Simulation summary

When the reaction O-H* + MoF6 → O-MoF5* + HF at a full inhibitor layer of acetylacetone (enol) (bound by Hacac → C5H7O2* + H*; 0.7 per nm²) on amorphous SiO$_2$ film surface with an areal OH density of 4.1/nm² (1.45 nm² supercell) is calculated with rev-vdW-DF2//r2SCAN+rVV10 (remark: not checked against measurements; one patch of a glass that a learned potential made; the slab has a lower form), the transition-state energy (relative to the separated reactants) is 0.12 eV, the activation barrier (from the adsorbed state) is 0.72 eV, the reaction energy (from the separated reactants to the adsorbed products) is -0.50 eV and the reaction energy (from the separated reactants to the separated products) is -0.06 eV. When the reaction [C2H5S]* + Mo(CO)6 → [C2H5S]Mo(CO)5* + CO at a full inhibitor layer of ethanethiol (bound by EtSH + OH* → C2H5S* + H2O; 4.5 per nm²), less one molecule per cell, on amorphous Al$_2$O$_3$ film surface with an areal OH density of 7.2/nm² (1.11 nm² supercell) is calculated with rev-vdW-DF2//r2SCAN+rVV10 (remark: not checked against measurements; one patch of a glass that a learned potential made; the slab has a lower form), the transition-state energy (relative to the separated reactants) is 0.76 eV, the activation barrier (from the adsorbed state) is 1.32 eV, the reaction energy (from the separated reactants to the adsorbed products) is 0.11 eV and the reaction energy (from the separated reactants to the separated products) is 0.29 eV. When the reaction Mo(PhEt)2 → Mo(PhEt)* + PhEt* (Mo(PhEt)2 = bis(ethylbenzene)molybdenum) at a full inhibitor layer of butanethiol (bound by BuSH → C4H9S* + ½ H2; 5.6 per nm²), less one molecule per cell, on bare TiN(100) (1.78 nm² cell) is calculated with optB88-vdW//r2SCAN+rVV10 (remark: not checked against measurements; a structure isn't fully relaxed; from a constrained structure, not a true saddle; the inhibitors move aside, over an unknown barrier; the reference layer relaxed to a lower form), the transition-state energy (relative to the separated reactants) is 7.38 eV and the shift of the transition-state energy by the inhibitor (inhibited less uninhibited surface, each at its best site) is 7.54 eV. When the reaction [CH3O3S]* + Hf(NMe2)4 → NMe2* + [CH3O3S]Hf(NMe2)3* (Hf(NMe2)4 = tetrakis(dimethylamido)hafnium) at a full inhibitor layer of methanesulfonic acid (bound by MeSO3H → CH3SO3* + ½ H2; 5.7 per nm²), less one molecule per cell, on Ru(0001) (clean surface) (1.57 nm² supercell) is calculated with rev-vdW-DF2//r2SCAN+rVV10 (remark: not checked against measurements), the transition-state energy (relative to the separated reactants) is 1.14 eV and the activation barrier (from the adsorbed state) is 2.27 eV. When the reaction N-H* + Ti(NMe2)4 → N-Ti(NMe2)3* + HNMe2 (Ti(NMe2)4 = tetrakis(dimethylamido)titanium) at a full inhibitor layer of acetic acid (bound by AcOH + NH2* → C2H3O2* + NH3; 4.3 per nm²), less one molecule per cell, on a-Si$_3$N$_4$ with 4.3 NH$_2$/nm² and 4.3 NH/nm² (1.16 nm² supercell) is calculated with ωB97M-V//r2SCAN+rVV10 (remark: not checked against measurements; from a constrained structure, not a true saddle; its edge-sharing tetrahedra may be unusually reactive; one patch of a glass that a learned potential made; the slab has a lower form), the transition-state energy (relative to the separated reactants) is 0.04 eV, the activation barrier (from the adsorbed state) is 1.04 eV and the shift of the transition-state energy by the inhibitor (inhibited less uninhibited surface, each at its best site) is 0.38 eV. We ran rev-vdW-DF2//r2SCAN+rVV10 on the reaction Mo(PhEt)2 → C16H19Mo* + H* (by C-H scission; Mo(PhEt)2 = bis(ethylbenzene)molybdenum) at a full inhibitor layer of pyridine (bound by pyridine → C5H4N* + ½ H2; 4.6 per nm²) on Mo(110) (clean surface) (1.54 nm² supercell) (remark: not checked against measurements; a structure isn't fully relaxed) and found that its transition-state energy (relative to the separated reactants) is 1.34 eV, its shift of the transition-state energy by the inhibitor (inhibited less uninhibited surface, each at its best site) is 4.43 eV and its reaction energy (from the separated reactants to the adsorbed products) is 0.79 eV. We ran rev-vdW-DF2//r2SCAN+rVV10 on the reaction [C4H9O3P]H* + HfCl4 → [C4H9O3P]HfCl3* + HCl at a full inhibitor layer of butylphosphonic acid (bound by BuPO3H2 + OH* → PC4H10O3* + H2O; 3.3 per nm²), less one molecule per cell, on amorphous HfO$_2$ film surface with an areal OH density of 6.7/nm² (1.19 nm² supercell) (remark: not checked against measurements; one patch of a glass that a learned potential made; the reference layer relaxed to a lower form) and found that its transition-state energy (relative to the separated reactants) is -0.62 eV, its activation barrier (from the adsorbed state) is 0.89 eV, its reaction energy (from the separated reactants to the adsorbed products) is -0.87 eV and its reaction energy (from the separated reactants to the separated products) is -0.75 eV. When the reaction O-H* + Hf(NMe2)4 → O-Hf(NMe2)3* + HNMe2 (Hf(NMe2)4 = tetrakis(dimethylamido)hafnium) at a full inhibitor layer of aniline (bound by aniline + OH* → C6H6N* + H2O; 4.3 per nm²) on amorphous InGaZnO$_4$ film surface with an areal OH density of 6.9/nm² (1.16 nm² supercell) is calculated with rev-vdW-DF2//r2SCAN+rVV10 (remark: not checked against measurements; a higher saddle may lie on the way; may be too low, as electrons probably enter the slab's coarsely sampled conduction band; one patch of a glass that a learned potential made; the slab has a lower form), the transition-state energy (relative to the separated reactants) is 3.09 eV, the activation barrier (from the adsorbed state) is 3.78 eV and the shift of the transition-state energy by the inhibitor (inhibited less uninhibited surface, each at its best site) is 4.72 eV. We ran r2SCAN+rVV10 on the reaction Si-Si + H2 → Si-H + H-Si of one molecule with one Si-Si bond in Si$_{40}$C$_{44}$H$_{60}$ model of a-SiC:H at 42 at% H (lowest obtained in a survey of bonds of the same type) (remark: barely checked against measurements; the glass is a bond-switching model; probably about 0.2 eV too low, to judge by coupled cluster on molecules) and found that its transition-state energy (relative to the free gas and the empty glass) is 1.55 eV. When the reaction ZrCl4 → ZrCl3* + Cl* at a full inhibitor layer of aniline (bound by aniline → C6H6N* + ½ H2; 2.0 per nm²), less one molecule per cell, on W(110) (clean surface) (1.48 nm² supercell) is calculated with rev-vdW-DF2//r2SCAN+rVV10 (remark: not checked against measurements), the transition-state energy (relative to the separated reactants) is -3.20 eV, the activation barrier (from the adsorbed state) is 0.24 eV and the reaction energy (from the separated reactants to the adsorbed products) is -3.20 eV. We ran PBE0-D3(BJ) on r2SCAN+rVV10 geometries on the reaction Si-C + H2 → Si-H + H-C of one molecule with one Si-C bond in amorphous hydrogenated silicon carbonitride (a-SiCN:H) containing 39 at.% hydrogen (Si$_{36}$N$_{22}$C$_{28}$H$_{54}$ model) (attack at Si with 2 N and 2 C nearest neighbors, breaking a typical 1.92 Å bond to C, which has 4 Si neighbors and bond angles of 98°, 106° and 108° with that bond) (remark: barely checked against measurements; the glass is a bond-switching model; other bonds change too; probably about 0.2 eV too low, to judge by coupled cluster on molecules) and found that its transition-state energy (relative to the free gas and the empty glass) is 3.36 eV and its activation barrier (from the molecule's lowest state beside the bond) is 3.49 eV. We ran r2SCAN+rVV10 on the reaction RuCp2 → C10H9Ru* + H* (by C-H scission; RuCp2 = bis(cyclopentadienyl)ruthenium) at a full inhibitor layer of butylphosphonic acid (bound by BuPO3H2 → PC4H10O3* + ½ H2; 5.4 per nm²), less one molecule per cell, on Cu(111) (clean surface) (1.48 nm² supercell) (remark: not checked against measurements; a higher saddle may lie on the way; an unconfirmed saddle; the inhibitors move aside, over an unknown barrier; the reference layer relaxed to a lower form) and found that its transition-state energy (relative to the separated reactants) is 2.98 eV, its activation barrier (from the adsorbed state) is 3.49 eV and its shift of the transition-state energy by the inhibitor (inhibited less uninhibited surface, each at its best site) is 2.76 eV. We ran ωB97M-V//r2SCAN+rVV10 on the reaction [C2H3O2]* + Ru(tmm)(CO)3 → [C2H3O2]Ru(tmm)(CO)2* + CO (Ru(tmm)(CO)3 = tricarbonyl(trimethylenemethane)ruthenium) at a full inhibitor layer of acetic acid (bound by AcOH + OH* → C2H3O2* + H2O; 4.5 per nm²), less one molecule per cell, on hydroxylated monoclinic ZrO2(-111), with 4.5 bridging OH per nm² (1.33 nm² cell) (remark: not checked against measurements; an unconfirmed saddle) and found that its transition-state energy (relative to the separated reactants) is 0.85 eV and its activation barrier (from the adsorbed state) is 1.86 eV. We ran r2SCAN on r2SCAN+rVV10 geometries on the reaction Si-O + HF → Si-F + H-O of one molecule with one Si-O bond in a-SiOC (9 at.% C, H-free, Si$_{42}$C$_{10}$O$_{64}$ supercell) (single reaction site picked for a low TS: breaking bond 1.67 Å, first shell of attacked Si 4 O, first shell of leaving O 2 Si, angle at leaving atom 133°) (remark: barely checked against measurements; the glass is a bond-switching model; probably about 0.2 eV too low, to judge by coupled cluster on molecules) and found that its transition-state energy (relative to the free gas and the empty glass) is 0.18 eV and its activation barrier (from the molecule's lowest state beside the bond) is 0.61 eV. We ran RPBE//r2SCAN+rVV10 on the reaction HfCp2Cl2 → Hf(C5H5)Cl2* + C5H5* (HfCp2Cl2 = dichlorobis(cyclopentadienyl)hafnium) on Pt(111) (clean surface) (1.07 nm² supercell) (remark: r2SCAN+rVV10 missed its lab check on barriers; its electronic state is in doubt; the saddle covers only part of the step; the saddle may be that of another motion) and found that its transition-state energy (relative to the separated reactants) is 1.24 eV. When the reaction [C5H7O2]* + MoCl5 → Cl* + [C5H7O2]MoCl4* at a full inhibitor layer of acetylacetone (enol) (bound by Hacac → C5H7O2* + ½ H2; 2.7 per nm²) on bare Co(0001) (1.47 nm² cell) is calculated with rev-vdW-DF2//r2SCAN+rVV10 (remark: not checked against measurements; from a constrained structure, not a true saddle; the top may be a constrained point on the way into the layer), the transition-state energy (relative to the separated reactants) is 0.37 eV. We ran r2SCAN+rVV10 on the reaction La-O + NH3 → La-NH2 + H-O of one molecule with one La-O bond in amorphous LaAlO3 (at one 2.79 Å bond picked for a low transition state, with the attacked La bonded to 6 O, and the leaving O to 4 La at angles of 87°, 127° and 130° to the bond) (remark: barely checked against measurements; a learned potential made the glass; other bonds change too; probably about 0.2 eV too low, to judge by coupled cluster on molecules; the search is unsure in glasses with a metal; the attacked bond doesn't fully break) and found that its transition-state energy (relative to the free gas and the empty glass) is -0.47 eV and its activation barrier (from the molecule's lowest state beside the bond) is 0.44 eV.